Computed values

Crystal  Space group  System  Functional  Remark  Result
AgInTe2  R-3m  -  DFT (PBEsol)  -  electronic density of states near the Fermi level (within about 0.2 eV) 0.541 states/eV per atom; average Fermi velocity 6.409 10⁵ m/s; direction-averaged Drude plasma frequency 5.239 eV; unscreened plasma energy in the basal plane 5.212 eV; bare c-axis plasma frequency ωp,c 5.293 eV; ρ × λ (directional average) 13.28 10⁻¹⁶ Ω m²
cubic Mo₆GaAs  Pm3̄  -  DFT (PBEsol)  doubtful  electronic density of states near the Fermi level (within about 0.2 eV) 0.470 states/eV per atom
rhombohedral TiCuW₂  R3m  -  DFT (PBE)  -  electronic density of states near the Fermi level (within about 0.2 eV) 1.069 states/eV per atom
rhombohedral ordered NiGe₀.₂₅Si₀.₇₅  R3  under biaxial strain of -1.2% in the (0001) plane  r2SCAN meta-GGA  -  electronic density of states near the Fermi level (within about 0.2 eV) 0.327 states/eV per atom; elastic strain energy 2.931 meV/atom; mean in-plane normal stress in the tension-positive convention -3.427 GPa
cubic W₆NiZn  Pm3̄  with the lattice vectors of Ta₆NiZn  DFT (PBEsol)  -  electronic density of states near the Fermi level (within about 0.2 eV) 0.873 states/eV per atom
trigonal Hf₂WSiC₄  P3m1  external pressure of 2 GPa  r2SCAN meta-GGA  -  electronic density of states near the Fermi level (within about 0.2 eV) 0.360 states/eV per atom
rhombohedral ordered InP₀.₅Sb₀.₅  R3m  external pressure of 8 GPa  DFT (PBE)  doubtful  electronic density of states near the Fermi level (within about 0.2 eV) 0.037 states/eV per atom
fluorite-type cobalt disilicide  -  external pressure of 4 GPa  DFT-LDA  -  electronic density of states near the Fermi level (within about 0.2 eV) 0.334 states/eV per atom; average Fermi velocity 7.565 10⁵ m/s